First-principles data

At the rSCAN level, Nb$_{3}$Sn (space group Pm-3m) shows a density of states N(E) averaged over approximately E$_{F}$ ± 0.2 eV of 0.952 states/eV per atom.

According to WC, TiN (+2% uniaxial strain along [001]) has a density of states N(E) averaged over approximately E$_{F}$ ± 0.2 eV of 0.429 states/eV per atom and a mean magnitude of the group velocity on the Fermi surface of 6.945 10⁵ m/s.

At the PBE level, HfTi$_{2}$IrSi$_{4}$ (space group Pm) (+3% biaxial strain in the (001) plane) shows a density of states N(E) averaged over approximately E$_{F}$ ± 0.2 eV of 0.511 states/eV per atom.

At the PBE level, Fe$_{2}$CoNi (space group Pmmm) shows a density of states N(E) averaged over approximately E$_{F}$ ± 0.2 eV of 1.042 states/eV per atom, a mean magnitude of the group velocity on the Fermi surface of 2.920 10⁵ m/s, a spin polarisation near the Fermi level of -41.18 % and a largest single-site spin moment (m$_{max}$) of 2.529 Bohr magnetons.

At the revTPSS level, Cu$_{2}$NiPbS$_{4}$ (space group I-4) (+0.8% uniaxial strain along [001]) shows a density of states N(E) averaged over approximately E$_{F}$ ± 0.2 eV of 0.651 states/eV per atom.

According to PBEsol, Cu$_{2}$Ga$_{3}$Al$_{3}$ (space group P-4m2) (at 10 GPa) has a density of states N(E) averaged over approximately E$_{F}$ ± 0.2 eV of 0.311 states/eV per atom.

According to PBEsol, Ag$_{3}$Sb (space group Pmmn) (+2% biaxial strain in the (010) plane) has a density of states N(E) averaged over approximately E$_{F}$ ± 0.2 eV of 0.232 states/eV per atom, a strain-induced change in total energy of 5.644 meV per atom and a mean in-plane stress σ$_{∥}$ (positive = tensile) of 2.388 GPa.

At the PBEsol level, SrSn$_{3}$ (space group Pm-3m) (remark: doubtful) shows a density of states N(E) averaged over approximately E$_{F}$ ± 0.2 eV of 0.346 states/eV per atom and a mean magnitude of the group velocity on the Fermi surface of 5.141 10⁵ m/s.

At the LAK level, W$_{2}$O$_{3}$S$_{3}$ (space group Cmm2) (at 4 GPa) (remark: doubtful) shows a density of states N(E) averaged over approximately E$_{F}$ ± 0.2 eV of 0.082 states/eV per atom.

According to PBEsol, TaSiAs (space group P4/nmm) (-0.5% biaxial strain in the (001) plane) has a density of states N(E) averaged over approximately E$_{F}$ ± 0.2 eV of 0.235 states/eV per atom, a strain-induced change in total energy of 0.963 meV per atom and a mean in-plane stress σ$_{∥}$ (positive = tensile) of -1.878 GPa.

At the r2SCAN level, Ag3In3Sb2 (space group Pmm2) (at 4 GPa) shows a density of states N(E) averaged over approximately E$_{F}$ ± 0.2 eV of 0.371 states/eV per atom.

At the LAK level, Fe$_{3}$GaN (space group Pm-3m) (remark: doubtful: a missing or small moment may come from starting with too little spin, or none) shows a density of states N(E) averaged over approximately E$_{F}$ ± 0.2 eV of 0.659 states/eV per atom.

According to LDA, IrPtNiAl$_{3}$ (space group P4mm) has a density of states N(E) averaged over approximately E$_{F}$ ± 0.2 eV of 0.307 states/eV per atom.

At the PBEsol level, Be (space group P6$_{3}$/mmc) shows a density of states N(E) averaged over approximately E$_{F}$ ± 0.2 eV of 0.059 states/eV per atom, a modulus of rigidity (Hill average) of 158.4 GPa, a polycrystalline Young's modulus (Hill) of 333.6 GPa, an elastic stiffness coefficient c$_{11}$ of 317.8 GPa, an elastic stiffness coefficient c$_{12}$ of 31.42 GPa and an elastic stiffness coefficient c$_{13}$ of 10.42 GPa. In the lab, it shows a shear modulus of 140 GPa (293 K), a Young's modulus of 290 GPa (hcp), a C11 of 292 GPa (single crystal), a C12 of 26.7 GPa (hcp, single crystal) and a C13 of 14 GPa (hcp, single crystal, 298 K).

According to WC, Au2AgBi (space group P-6m2) has a density of states N(E) averaged over approximately E$_{F}$ ± 0.2 eV of 0.411 states/eV per atom and a mean magnitude of the group velocity on the Fermi surface of 8.579 10⁵ m/s.

At the rev-vdW-DF2 level, Ir$_{3}$Pb (space group Pm-3m) shows a density of states N(E) averaged over approximately E$_{F}$ ± 0.2 eV of 1.462 states/eV per atom.

At the PBE level, AuTe2I (space group Pmma) (+4.5% shear strain between [010] and [100]) (remark: doubtful) shows a density of states N(E) averaged over approximately E$_{F}$ ± 0.2 eV of 0.151 states/eV per atom.

At the r2SCAN level, AgGaSTe (space group Fmmm) (at 1 GPa) shows a density of states N(E) averaged over approximately E$_{F}$ ± 0.2 eV of 0.512 states/eV per atom.

According to PBEsol, HfNb$_{2}$CN$_{2}$ (space group P3m1) has a density of states N(E) averaged over approximately E$_{F}$ ± 0.2 eV of 0.394 states/eV per atom.

According to PBE, ZrTiN$_{2}$ (space group R-3m) has a density of states N(E) averaged over approximately E$_{F}$ ± 0.2 eV of 0.406 states/eV per atom and a mean magnitude of the group velocity on the Fermi surface of 6.599 10⁵ m/s.

At the LAK level, Hf$_{2}$ZrNiSi$_{4}$ (space group Pm) shows a density of states N(E) averaged over approximately E$_{F}$ ± 0.2 eV of 0.467 states/eV per atom.

According to rev-vdW-DF2, WSn$_{2}$S$_{6}$ (space group P-3m1) has a density of states N(E) averaged over approximately E$_{F}$ ± 0.2 eV of 0.182 states/eV per atom.

At the LDA level, ZrTa2 (space group I4/mmm) (+1.5% uniaxial strain along [001]) shows a density of states N(E) averaged over approximately E$_{F}$ ± 0.2 eV of 1.307 states/eV per atom, a strain-induced change in total energy of 1.546 meV per atom and a stress along the uniaxial loading direction (positive for tension) of 2.006 GPa.

According to LDA, Sr$_{2}$N (space group R-3m) (on the lattice of Ca2N) has a density of states N(E) averaged over approximately E$_{F}$ ± 0.2 eV of 0.389 states/eV per atom and a mean magnitude of the group velocity on the Fermi surface of 3.865 10⁵ m/s.

At the PW91 level, Pd shows a density of states N(E) averaged over approximately E$_{F}$ ± 0.2 eV of 2.244 states/eV per atom, a mean magnitude of the group velocity on the Fermi surface of 2.709 10⁵ m/s, a modulus of rigidity (Hill average) of 39.31 GPa, a polycrystalline Young's modulus (Hill) of 109.3 GPa, an elastic stiffness coefficient c$_{11}$ of 192.1 GPa and an elastic stiffness coefficient c$_{12}$ of 154.3 GPa. Experimentally, it has a shear modulus of 44 GPa (fcc), a Young's modulus of 123 GPa (fcc), a C11 of 234.1 GPa (fcc, 0 K) and a C12 of 176 GPa (fcc, 298 K).

At the rev-vdW-DF2 level, VWO$_{4}$ (space group I-4m2) shows a density of states N(E) averaged over approximately E$_{F}$ ± 0.2 eV of 0.360 states/eV per atom.

According to PBE, WGeSi (space group Cm) (+2.4% uniaxial strain along [100]) has a density of states N(E) averaged over approximately E$_{F}$ ± 0.2 eV of 0.176 states/eV per atom.

According to LDA, Ni$_{4}$GeSi$_{3}$ (space group R3) (+0.5% biaxial strain in the (0001) plane) has a density of states N(E) averaged over approximately E$_{F}$ ± 0.2 eV of 0.327 states/eV per atom, a strain-induced change in total energy of 0.472 meV per atom and a mean in-plane stress σ$_{∥}$ (positive = tensile) of 1.306 GPa.

According to PBE, Ta$_{4}$N$_{5}$ (space group I4/m) (-1% biaxial strain in the (110) plane) has a density of states N(E) averaged over approximately E$_{F}$ ± 0.2 eV of 0.166 states/eV per atom.

According to SCAN, CsCl-type AlRu has a density of states N(E) averaged over approximately E$_{F}$ ± 0.2 eV of 0.735 states/eV per atom and a mean magnitude of the group velocity on the Fermi surface of 5.982 10⁵ m/s.

According to PBE, rock-salt ScAs (space group Fm-3m) (+2% biaxial strain in the (001) plane, other dimensions held) has a density of states N(E) averaged over approximately E$_{F}$ ± 0.2 eV of 0.136 states/eV per atom, a strain-induced change in total energy of 10.47 meV per atom and a mean in-plane stress σ$_{∥}$ (positive = tensile) of 3.930 GPa.

At the PBE level, CuO (space group P4$_{2}$/mmc) shows a density of states N(E) averaged over approximately E$_{F}$ ± 0.2 eV of 0.562 states/eV per atom and a mean magnitude of the group velocity on the Fermi surface of 2.933 10⁵ m/s.